DFT results

Compound  Case  Functional  IAO partial charge of Zn [e]  Mean intrinsic atomic orbital charge per 5-aminotetrazolate ligand [e]  OH2 ligand group charge from intrinsic atomic orbital analysis [e]  net charge of the coordinated OH group in the intrinsic atomic orbital basis [e]  Intrinsic atomic orbital (IAO) charge of the most positive hydrogen [e]
[Zn(CH2N5)2(OH)(H2O)]⁻(aq)  distorted tetrahedral, singlet, ligand bound by 2 ring N; ligand, in any protonation state: 5-aminotetrazolate  ωB97M-V/SMD//B3LYP-D4 with no outer waters  1.52  -0.86  0.02  -0.81  0.431